First-principles data

DFT (r2SCAN) run on melt-quenched amorphous InGaZnO4 (quench rate 3 K/ps), O atom (bonded to 2 In, 1 Ga and 1 Zn; to 1 In, 1 Ga and 1 Zn without the defect; 2.85 Å from the defect) at interstitial H (charge -1; as H on metal; nearest metals Zn at 1.6 Å, Zn at 1.8 Å, Ga at 3.0 Å, Zn at 3.4 Å and Zn at 3.4 Å) (remark: not checked against measurements; a learned potential made the glass; usually not the lowest form at this charge; includes a lasting rearrangement of the glass; without the cell's charged background, about 0.2 eV higher per unit of positive charge; with the core hole its sign may differ) finished: initial-state O 1s core-level binding energy shift relative to the O average in the defect-free film = -0.03 eV, ΔE_B(O 1s, initial state) with respect to the same site in the defect-free cell = -0.08 eV